Q: What does DLPNO-CCSD(T)/CBS//B3LYP-D4 plus ωB97M-V/SMD solvation give for the aqueous cleavage of the Si-Cl bond of SiH3-Cl by HF (3 further explicit waters, etchant at 1 mol/L, associative path) (remark: this method missed its lab check)?
A: The Gibbs energy of the reactant complex relative to the separated reactants (25 °C) is 27.9 kJ/mol, the Gibbs energy of the first transition state relative to the separated reactants (Si-F forms and 2 H transfers, 25 °C) is 35.3 kJ/mol, the Gibbs energy of the intermediate relative to the separated reactants (adduct, 25 °C) is 20.3 kJ/mol and the Gibbs energy of the product complex relative to the separated reactants (25 °C) is -2.0 kJ/mol.

Task: estimate the r2SCAN-D4/SMD//B3LYP-D4 result for the aqueous oxidation of the Si-H bond of Si(SiH3)(PH2)(OH)-H (a cluster model of silicon with phosphorus) by peracetic acid (reactants plus 3 explicit H2O, etchant conc. 1 M, multistep oxidative route) (remark: this method missed its lab check).
Answer: Gibbs energy of the reactant complex relative to the separated reactants (25 °C) 15.8 kJ/mol, Gibbs energy of the first transition state relative to the separated reactants (Si-O forms and 2 H transfers, 25 °C) 62.1 kJ/mol, Gibbs energy of the intermediate relative to the separated reactants (adduct, 25 °C) 57.9 kJ/mol, Gibbs energy of the second transition state relative to the separated reactants (H-O forms, Si-H breaks, O-O breaks and H transfer, 25 °C) 60.2 kJ/mol and Gibbs energy of the product complex relative to the separated reactants (25 °C) -420.2 kJ/mol